r²SCAN+rVV10 gives MnNi₆As (#225) a formation energy of -0.2 eV per atom.
Measurements on TiS (P63/mmc) find a formation enthalpy of -65 kcal/mol (298 K). r2SCAN meta-GGA gives TiS (#187) a formation energy of -1.7 eV per atom.
r2SCAN meta-GGA predicts that Hf2Ti3N4 (P-3m1) has a formation energy of -1.7 eV per atom.
r2SCAN meta-GGA gives thortveitite-type Mg₂As₂O₇ a formation energy of -2.0 eV per atom.